Simulation summary

LAK on r2SCAN geometries gives an O atom (bonded to 2 In and 1 Zn; 2.86 Å from the defect) at two interstitial H from a split H2 (charge 0; as one H on metal and a hydroxyl; the metals nearest to either H are Zn at 1.6 Å, Zn at 1.7 Å, In at 2.6 Å, Zn at 2.6 Å and In at 2.6 Å) in a-In-Zn-O (cation ratio In:Zn = 2:1) (remark: such values missed their lab check; a learned potential made the glass) an oxygen-17 quadrupolar coupling C_Q of 4.82 MHz.